First-principles data

## DyCu3Ga2 (P6/mmm)
r2SCAN meta-GGA results
hyperbolic spectral bandwidth Δ(ħω): 0.00 eV
mean interband ε″ (800–2500 nm): 33

## rhombohedral Sr-Ag-Sn compound SrAg9Sn2 (R-3m)
r2SCAN meta-GGA results
hyperbolic spectral bandwidth Δ(ħω): 0.00 eV
mean interband ε″ (800–2500 nm): 58

## Nb5GaSb2 (I4/mcm)
r2SCAN meta-GGA results
hyperbolic spectral bandwidth Δ(ħω): 0.00 eV
mean interband ε″ (800–2500 nm): 42

## tetragonal La-Pd-Zn-Ga compound La2Pd4Zn3Ga (P-4m2)
r2SCAN meta-GGA results
hyperbolic spectral bandwidth Δ(ħω): 0.00 eV
mean interband ε″ (800–2500 nm): 42

## hexagonal Y-Pt-In compound YPt2In3 (P6/mmm)
r2SCAN meta-GGA results
hyperbolic spectral bandwidth Δ(ħω): 0.00 eV
mean interband ε″ (800–2500 nm): 21

## orthorhombic Sr-Pt-Al compound SrPt2Al5 (Immm)
r2SCAN meta-GGA results
hyperbolic spectral bandwidth Δ(ħω): 0.00 eV
mean interband ε″ (800–2500 nm): 32

## hexagonal Ca-Pt-Ga compound CaPt6Ga4 (P-6m2)
r2SCAN meta-GGA results
hyperbolic spectral bandwidth Δ(ħω): 0.00 eV
mean interband ε″ (800–2500 nm): 40

## Ca2PtIn (P4/mmm)
r2SCAN meta-GGA results
hyperbolic spectral bandwidth Δ(ħω): 0.00 eV
mean interband ε″ (800–2500 nm): 25

## orthorhombic Rh-Al compound RhAl6 (Cmcm)
r2SCAN meta-GGA results
hyperbolic spectral bandwidth Δ(ħω): 0.00 eV
mean interband ε″ (800–2500 nm): 61

## Ta4Nb3Zn (P4/mmm)
r2SCAN meta-GGA results
hyperbolic spectral bandwidth Δ(ħω): 0.00 eV
mean interband ε″ (800–2500 nm): 45

## tetragonal Ru-Rh-Pt compound RuRh2Pt (I-4m2)
r2SCAN meta-GGA results
hyperbolic spectral bandwidth Δ(ħω): 0.00 eV
mean interband ε″ (800–2500 nm): 95

## tetragonal Sc-Rh-Au compound Sc5RhAu4 (P4/mmm)
r2SCAN meta-GGA results
hyperbolic spectral bandwidth Δ(ħω): 0.00 eV
mean interband ε″ (800–2500 nm): 18